First-principles data

With vdW-DF2, we obtain for monoclinic Li₄Zn₄As₃P (space group Cm, #8) an alloy formation enthalpy from the P63mc parent compounds LiZnAs and LiZnP of 4.311 meV per atom.